Computed values

We ran HSE06 on LiSiB (No. 186) and found that its ΔEf is -0.10 eV/atom.
When YSb3Se6 (No. 11) is calculated with r2SCAN, the ΔEf is -0.75 eV/atom.
When AgAu (R-3m) is calculated with r2SCAN, the ΔEf is -0.06 eV/atom. In experiments on Ag0.5Au0.5 (alloy, Fm-3m), the formation enthalpy is -0.95 kcal/mol (solid solution).
We ran r2SCAN on Ca3IrZn2 (No. 62) and found that its ΔEf is -0.38 eV/atom.